A neutral Cu-on-Ag antisite (Cu(Ag)) in Sc4Pt2AgCu in R-3m (32-atom host supercell) was studied in DFT (r2SCAN), where its density of electronic states g(E) within roughly 0.4 eV on either side of the Fermi level equals 0.621 states/eV per atom. Sr2Au4ZnSi3 in P-4m2 was studied in hybrid DFT (HSE06), where its density of electronic states g(E) within roughly 0.4 eV on either side of the Fermi level equals 0.328 states/eV per atom. Within SCAN+rVV10, a neutral missing Nb atom (v(Nb)) (next to 7 Nb and 1 Ta) in Ta3Nb8 in C2/m (33-atom host supercell) is found to have a density of electronic states g(E) within roughly 0.4 eV on either side of the Fermi level of 1.303 states/eV per atom. A neutral missing Zr atom (v(Zr)) (8-fold site) in ScZr3Sn2 in P-4m2 (24-atom host supercell) was studied in r²SCAN+SOC, where its density of electronic states g(E) within roughly 0.4 eV on either side of the Fermi level equals 0.830 states/eV per atom.